Simulation summary

At the WC level, FeNi2 (P-3m1) shows a mean density of states in a window of roughly ±0.2 eV centred on EF of 0.861 states/eV per atom, a mean Fermi speed of 3.604 10⁵ m/s, an electron spin polarization in an energy window around EF of -57.52 % and a max. atomic spin moment ms of 2.493 μB.
At the optB88-vdW level, tetragonal Ca2Rh (I4/mmm) shows a mean density of states in a window of roughly ±0.2 eV centred on EF of 0.542 states/eV per atom and a relative total energy (Fm-3m phase taken as zero) of -45.84 meV/atom.